r2SCAN+rVV10 gives Be2CaN2 (I4/mcm, No. 140) a ΔH_f of -1.32 eV/atom.
r2SCAN+rVV10 predicts that NbTaTe4 (P1, No. 1) has a ΔH_f of -0.48 eV/atom.
r2SCAN+rVV10 gives Ca3GeO (Pnma, No. 62) a ΔH_f of -1.78 eV/atom.
r2SCANh gives Nb8Ti8GaSb7O48 (P1, No. 1) a ΔH_f of -2.65 eV/atom.